Ca4Sn3GeN8 (R-3m, no. 166) by r²SCAN -> formation energy -0.55 eV per atom
Nb2RhGa3 (P63/mmc) by r²SCAN -> formation energy -0.53 eV per atom
Y2ZrGa9 (P4/mmm, no. 123) by r²SCAN -> formation energy -0.52 eV per atom
NaTlTeF6 (P-31c) by r²SCAN -> formation energy -2.29 eV per atom
C11H15N5O6 (P21) by r2SCAN+rVV10 -> formation energy -0.32 eV per atom
Rh6Ir2Cu (C2/m, no. 12) by r²SCAN -> formation energy 0.01 eV per atom
Mg2Ir3Ge (R-3m, no. 166) by r²SCAN -> formation energy -0.36 eV per atom
Ti3NiC (Cmcm) by r²SCAN -> formation energy -0.60 eV per atom